Calculated properties

- polar orthorhombic (Pca21) Hf0.5Zr0.5O2 with Lu on 12.5% of the cation sites and Ta on 12.5% of the cation sites, stress-free, one quasi-random Hf12Zr12Lu4Ta4O64 cell, uniform polarization reversal with the polar and spacer layers swapping roles: LDA (remark: not checked against measurements) energy offset of the reversed-polarization state from the starting state, without dopant migration -5.3 meV per formula unit, c-axis spontaneous polarization, half the polarization change on switching 56.6 μC/cm2
- polar orthorhombic (Pca21) Hf0.25Zr0.75O2 with Ge on 6.25% of the cation sites, stress-free, one quasi-random Zr23Hf7Ge2O64 cell, uniform polarization reversal with the polar and spacer layers swapping roles: GGA-PBEsol (remark: not checked against measurements) energy offset of the reversed-polarization state from the starting state, without dopant migration 0.3 meV per formula unit, c-axis spontaneous polarization, half the polarization change on switching 45.0 μC/cm2
- HfO2:Lu (Pca2₁, 6.25% cation-site substitution, 1.56% of O sites vacant for charge balance), stress-free, one quasi-random Hf30Lu2O63 cell, uniform polarization reversal with the polar and spacer layers swapping roles: r2SCAN+rVV10 (remark: not checked against measurements) energy offset of the reversed-polarization state from the starting state, without dopant migration 13.4 meV per formula unit, c-axis spontaneous polarization, half the polarization change on switching 50.1 μC/cm2
- wurtzite ZnO with Mg on 16.7% of the cation sites, (0001) film at -3% biaxial strain, one quasi-random Zn40Mg8O48 cell, uniform polarization reversal through the layered hexagonal structure: LDA (remark: not checked against measurements) energy offset of the reversed-polarization state from the starting state, without dopant migration -0.1 meV per formula unit